{"compound": "BaBi4Mg4Sr", "space_group": "P-3m1, no. 164", "method": "PET-MAD-S 1.6 (machine-learned potential)", "lowest optical-branch frequency at the BZ center (negative for an imaginary mode) [cm-1]": 35.50}
{"compound": "CrTe2", "system": "sheet, uniaxially strained in-plane by +1%, normal to a shortest lattice vector", "method": "PBEsol", "WF [eV]": 5.09}